Calculated properties

Q: What does DSH give for orthorhombic Ca₂MgSTe₂ (space group Immm)?
A: The photon energy at which the absorption coefficient reaches 10 μm⁻¹ is 4.270 eV, the reflectivity at 589 nm is 17.40 %, the 589 nm refractive index is 2.431, the optical constant k at λ = 589 nm is 0.000, the 193 nm refractive index is 2.535 and the optical constant k at λ = 193 nm is 2.128.

Task: estimate the MGGAC result for zinc-blende BP.
Answer: photon energy at which the absorption coefficient reaches 10 μm⁻¹ 4.242 eV, reflectivity at 589 nm 24.05 %, 589 nm refractive index 2.925, optical constant k at λ = 589 nm 0.000, 193 nm refractive index 5.233 and optical constant k at λ = 193 nm 1.862
In the lab, it shows a refractive index of 3.1 (zincblende, 300 K).

Q: What does DFT-HSE06 give for orthorhombic Ag₂S₃Si (space group Cmc2₁)?
A: The photon energy at which the absorption coefficient reaches 10 μm⁻¹ is 3.631 eV, the reflectivity at 589 nm is 17.44 %, the 589 nm refractive index is 2.434, the optical constant k at λ = 589 nm is 0.000, the 193 nm refractive index is 2.522 and the optical constant k at λ = 193 nm is 1.267.

Q: What does GW (G0W0 from r²SCAN) give for monoclinic BeGe₄Mg₃P₈ (space group C2)?
A: The photon energy at which the absorption coefficient reaches 10 μm⁻¹ is 2.947 eV, the reflectivity at 589 nm is 27.34 %, the 589 nm refractive index is 3.192, the optical constant k at λ = 589 nm is 0.003, the 193 nm refractive index is 2.153 and the optical constant k at λ = 193 nm is 2.641.

Task: estimate the DFT-PBEsol result for monoclinic AgAuCaS₄Si (space group C2).
Answer: photon energy at which the absorption coefficient reaches 10 μm⁻¹ 2.487 eV, reflectivity at 589 nm 27.73 %, 589 nm refractive index 3.222, optical constant k at λ = 589 nm 0.094, 193 nm refractive index 2.055 and optical constant k at λ = 193 nm 1.869

Task: estimate the DFT-PBEsol result for monoclinic Na₂S₃Sb₂Se (space group Pm).
Answer: photon energy at which the absorption coefficient reaches 10 μm⁻¹ 2.039 eV, reflectivity at 589 nm 41.12 %, 589 nm refractive index 4.505, optical constant k at λ = 589 nm 0.551, 193 nm refractive index 0.740 and optical constant k at λ = 193 nm 1.615

Q: What does DFT-r2SCAN give for MgZrO3 (space group R3c)?
A: The photon energy at which the absorption coefficient reaches 10 μm⁻¹ is 5.491 eV, the reflectivity at 589 nm is 11.79 %, the 589 nm refractive index is 2.046, the optical constant k at λ = 589 nm is 0.000, the 193 nm refractive index is 2.827 and the optical constant k at λ = 193 nm is 1.107.

Q: What does DFT-r2SCAN give for monoclinic InO₄Ta (space group C2/m)?
A: The photon energy at which the absorption coefficient reaches 10 μm⁻¹ is 5.015 eV, the reflectivity at 589 nm is 11.76 %, the 589 nm refractive index is 2.044, the optical constant k at λ = 589 nm is 0.000 and the 193 nm refractive index is 2.202.

Q: What does DFT-PBEsol give for Ti3Pd3GeSi2 (space group Imm2)?
A: The photon energy at which the absorption coefficient reaches 10 μm⁻¹ is 1.533 eV, the reflectivity at 589 nm is 63.97 %, the 589 nm refractive index is 4.761, the optical constant k at λ = 589 nm is 4.434, the 193 nm refractive index is 1.141 and the optical constant k at λ = 193 nm is 2.646.

Task: estimate the mBJ result for cubic IrLiSnTi (space group F-43m).
Answer: photon energy at which the absorption coefficient reaches 10 μm⁻¹ 1.603 eV, reflectivity at 589 nm 56.96 %, 589 nm refractive index 5.840, optical constant k at λ = 589 nm 2.736, 193 nm refractive index 1.800 and optical constant k at λ = 193 nm 2.209

Task: estimate the DFT-HSE06 result for monoclinic AlGaMgS₃Se (space group Cm).
Answer: photon energy at which the absorption coefficient reaches 10 μm⁻¹ 4.361 eV, reflectivity at 589 nm 15.41 %, 589 nm refractive index 2.292, optical constant k at λ = 589 nm 0.000, 193 nm refractive index 2.784 and optical constant k at λ = 193 nm 1.264

Q: What does DFT-PBEsol give for monoclinic As₂CsF₈K (space group C2)?
A: The photon energy at which the absorption coefficient reaches 10 μm⁻¹ is 4.921 eV, the reflectivity at 589 nm is 5.453 %, the 589 nm refractive index is 1.609, the optical constant k at λ = 589 nm is 0.000, the 193 nm refractive index is 2.249 and the optical constant k at λ = 193 nm is 0.308.